| Formula | Symmetry | System | Functional | Hole mass (harmonic mean over directions) [m_e] | Energy relative to the unstrained cell [meV/atom] | Uniaxial stress, positive in tension [GPa] |
|---|---|---|---|---|---|---|
| 2H-molybdenum(IV) telluride | #194 | +2.4% [1-100] uniaxial strain | LDA | 1.358 | 5.172 | 2.882 |